1. dehydrated amorphous SiO2 with 1.4 free OH groups per nm² and strained, exposed Si atoms, HfCl4 adsorbed on a full inhibitor layer of butanethiol (bound by BuSH → C4H9S* + H*; 0.7 per nm²), supercell area 1.45 nm², p_gas = 10 Pa: transition-state theory on optB88-vdW//r²SCAN+rVV10 (remark: not checked against measurements; one patch of a glass that a learned potential made; the slab has a lower form; with estimated vibrations) log10 of the equilibrium fractional coverage of the molecular (non-dissociated) precursor state at 250 °C, ignoring its reactions -3.3
2. bare W(110), MoCl5 adsorbed on a full inhibitor layer of butanethiol (bound by BuSH → C4H9* + S* + ½ H2; 2.7 per nm²), less one molecule per cell,, 1.48 nm² cell, gas at 10 Pa: transition-state theory on rev-vdW-DF2//r²SCAN+rVV10 (remark: not checked against measurements; with estimated vibrations) log10 of the equilibrium fractional coverage of the molecular (non-dissociated) precursor state at 400 °C, ignoring its reactions 0.0
3. a-HfO2 with an OH site density of 6.7 sites/nm², tetrakis(dimethylamido)hafnium adsorbed on a full inhibitor layer of butanethiol (bound by BuSH + OH* → C4H9S* + H2O; 3.3 per nm²), less one molecule per cell,, supercell area 1.19 nm², p_gas = 10 Pa: transition-state theory on HSE06-D3(BJ)//r²SCAN+rVV10 (remark: not checked against measurements; one patch of a glass that a learned potential made; with estimated vibrations) log10 of the equilibrium fractional coverage of the molecular (non-dissociated) precursor state at 250 °C, ignoring its reactions -10.3
4. bare Ru(0001), (cyclopentadienyl)trimethoxohafnium adsorbed on a full inhibitor layer of (dimethylamino)trimethylsilane (bound by SiMe3(NMe2) → SiC5H14N* + ½ H2; 1.9 per nm²), 1.57 nm² cell, gas at 10 Pa: transition-state theory on r²SCAN+rVV10 (remark: not checked against measurements; with estimated vibrations) log10 of the equilibrium fractional coverage of the molecular (non-dissociated) precursor state at 250 °C, ignoring its reactions -11.6